DFT results

SiO2(101) (α-cristobalite, single SiOH: 4.9 nm⁻²), S atom (in C6H17HfN2S; bonded to H and Hf; accepting an H bond from O) of the adsorbed product of the step O-Hf(NEtMe)3* + H2S → O-Hf(NEtMe)2(SH)* + HNEtMe (earlier: Hf(NEtMe)4 binds at O-H and loses NEtMe as HNEtMe), adsorbate coverage of 0.61 per nm² by PBEsol ΔSCF on r2SCAN+rVV10 geometries (remark: not checked against measurements; the product may have lower forms) → S 2p3/2 CLS relative to S coordinated to 2 H in an isolated H2S molecule -2.67 eV
clean m-HfO2(-111), S atom (bonded to H and C, and to Hf of the surface; donating an H bond to O) of intact adsorbed MeSH, adsorbate coverage of 0.76 per nm² by r2SCAN ΔSCF on r2SCAN+rVV10 geometries (remark: not checked against measurements; at best metastable, as a reacted form is lower) → core-level S 2p3/2 binding-energy shift (relative to S bonded to H and C in gaseous MeSH) -0.79 eV, initial-state part of the S 2p3/2 shift (relative to S bonded to H and C in gaseous MeSH) 0.99 eV, final-state (screening) part of the S 2p3/2 shift (relative to S bonded to H and C in gaseous MeSH) -1.78 eV
Si(100)(2×1) with 0.5 ML OH and 0.5 ML H paired on each dimer, with OH confined to one side of the row, S atom (in F2S, which has no bond to the surface; bonded to 2 F; accepting an H bond from O) of reacted SF4 (split into F2S (with no bond to the surface) and 2 × F (on Si)), adsorbate coverage of 0.85 per nm² by PBEsol ΔSCF on r2SCAN+rVV10 geometries (remark: not checked against measurements; the surface is metastable, as it has a lower form; other products may be lower; less sure, as electrons probably drifted into a level that the hole pulls down; a charge-transfer final state, so the main line may lie higher) → S 2p3/2 CLS relative to S coordinated to 4 F in an isolated SF4 molecule -6.84 eV
bare β-Si3N4 (10-10) surface, S atom (bonded to H and C, and to Si of the surface) of intact adsorbed EtSH, adsorbate coverage of 0.76 per nm² by r2SCAN ΔSCF on r2SCAN+rVV10 geometries (remark: not checked against measurements) → S 2p3/2 core-electron binding energy shift (ΔCEBE) relative to S bonded to H and C in the free ethanethiol molecule 2.05 eV, initial-state part of the S 2p3/2 shift (relative to S bonded to H and C in gaseous EtSH) 3.62 eV, final-state (screening) part of the S 2p3/2 shift (relative to S bonded to H and C in gaseous EtSH) -1.57 eV